Computed values

| Compound | Symmetry | System | Method | Remark | Result |
|---|---|---|---|---|---|
| Zr2W2C3 | R3m, rhombohedral | Cl_C (site 2 of 3), 1 of 12 replaced | vdW-DF-C09 | - | N(E) within ~0.4 eV of EF 0.383 states/eV per atom |
| ThCr2Si2-type YIr2Si2(100) surface | - | 8.0 Å slab | r2SCAN | doubtful | N(E) within ~0.2 eV of EF 0.580 states/eV per atom |
| fcc Co(111) surface | - | 22.1 Å slab | PBEsol | - | magnetic moment 1.63 Bohr magnetons per atom |
| HfZr5N6(010) surface | C2/m, monoclinic | 9.6 Å slab | PBEsol | - | E_surf 2.78 J/m² |
| Bi4SeS | P-3m1, trigonal | Te_S, 1 of 6 replaced | PET-OMAD-S (machine-learned potential) | doubtful: it includes the strain energy of another functional's geometry | substitutional energy 0.23 eV |
| Ga3Al4P7 | R3m, rhombohedral | - | r2SCAN | - | lattice parameter a 3.867 Å; cell length c 66.28 Å |
| TaNb3N4O4 | P1, triclinic | - | PBEsol | - | calculated density 7.600 g/cc; average nearest-neighbor distance 2.009 Å; lattice parameter a 4.953 Å; length of lattice vector b 5.021 Å; cell length c 5.170 Å; average distance from Ta to its 7 nearest neighbors 2.085 Å |
| Cu4InGa3O8 | C2/m | neutral Cu-on-Ga antisite (site 1 of 2), 32-atom cell | r2SCAN+D4 | doubtful | total magnetization of the cell 1.996 μ_B |
| CsRb4Ca2As3 | I4/mmm | - | AM05 | - | ΔHf -0.64 eV/atom |
| GeSSe | P2/m | sheet, 2 layers | PBE+D3 | - | work function 5.52 eV |
| Ti3Al | P6_3/mmc, hexagonal | Hf_Ti, 1-in-18 doping, with -2.25% equibiaxial strain parallel to (0001) | LDA | - | computed HOMO-LUMO energy gap ΔEHL 0.000 eV |
| HfMoP2 | Imm2, orthorhombic | - | PET-OMat-S (machine-learned potential) | - | mean atomic volume 16.2 Å3/atom |